DFT results

According to DFT-PBE, Mo6Fe11B5 (C2/m) has a heat of formation of -0.15 eV atom⁻¹.
At the PBE+D3(BJ) level, WReS2Te2 (Pm, monoclinic) shows a heat of formation of -0.34 eV atom⁻¹.
At the r2SCAN+rVV10 level, Sn5Ge4Si (R3m, rhombohedral) (remark: doubtful: it includes the strain energy of another functional's geometry) shows a heat of formation of 0.14 eV atom⁻¹.
At the DFT (r2SCAN) level, MgCdZn2Se4 (Cm, monoclinic) (remark: doubtful: it includes the strain energy of another functional's geometry) shows a heat of formation of -0.96 eV atom⁻¹.
At the SevenNet-0 (machine-learned potential) level, SnSrHf2O6 (P4/mmm, tetragonal) shows a heat of formation of -2.93 eV atom⁻¹.
At the DFT-PBEsol level, WCu (Pm-3m, cubic) shows a heat of formation of 0.61 eV atom⁻¹.
According to WC, Zr2VN3 (P-3m1, trigonal) (remark: doubtful) has a heat of formation of -1.84 eV atom⁻¹.
According to r2SCAN+D3(BJ)-ATM, TiVO4 (I-4m2, tetragonal) (initially I-4m2) (remark: doubtful: it includes the strain energy of another functional's geometry) has a heat of formation of -2.93 eV atom⁻¹.
According to BLYP, V4CN3 (Cmmm) (remark: doubtful: it includes the strain energy of another functional's geometry) has a heat of formation of -0.77 eV atom⁻¹.
According to DFT-PBEsol, Fe3SbO7 (R3m, rhombohedral) (remark: doubtful: it includes the strain energy of another functional's geometry) has a heat of formation of -0.98 eV atom⁻¹.
According to r2SCAN+rVV10, Y3Ag2HgMg3 (Amm2, orthorhombic) (remark: doubtful: it includes the strain energy of another functional's geometry) has a heat of formation of -0.18 eV atom⁻¹.
According to DFT-PBE, Cu2OSe (C2, monoclinic) (remark: doubtful: it includes the strain energy of another functional's geometry) has a heat of formation of -0.25 eV atom⁻¹.
At the DFT (LDA) level, PbCaSn2O6 (P4/mmm) shows a heat of formation of -1.90 eV atom⁻¹.
At the PET-OMat-S (machine-learned potential) level, InGaN2 (Cm, monoclinic) shows a heat of formation of -0.20 eV atom⁻¹.
At the PBE+U level, Co3SiO5 (Pmn21, orthorhombic) shows a heat of formation of -1.90 eV atom⁻¹.
At the DFT-PBEsol level, HfTaSiO6 (Imm2) shows a heat of formation of -2.64 eV atom⁻¹.